Task: estimate the r2SCAN-D4//ωB97X-D3(BJ) result for the gas-phase dissociative electron attachment e⁻ + nBuSH → nPr + CH2SH⁻ (parent molecule: 1-butanethiol) (remark: not checked against measurements).
Answer: thermochemical threshold at 0 K 2.69 eV